First-principles data

RPBE on r2SCAN geometries run on substitutional Au on the Ti site in amorphous Ti38B25N37, averaged over the different sites (remark: not checked against measurements; a learned potential made the glass; some hops differ from the host atom's; only 2 sites gave a value; sites were chosen for an easy hop of the host's atom) finished: difference in vacancy-mediated diffusion activation energy from Ti self-diffusion, taken as barrier difference less vacancy binding energy = -0.24 eV
PBEsol on r2SCAN geometries run on substitutional Au on the Ti site in amorphous Ti42Si8N50, averaged over the different sites (remark: not checked against measurements; a learned potential made the glass; some hops don't start from their lowest state; other atoms move most in some hops; only 1 site gave a value; sites were chosen for an easy hop of the host's atom) finished: difference in vacancy-mediated diffusion activation energy from Ti self-diffusion, taken as barrier difference less vacancy binding energy = 0.89 eV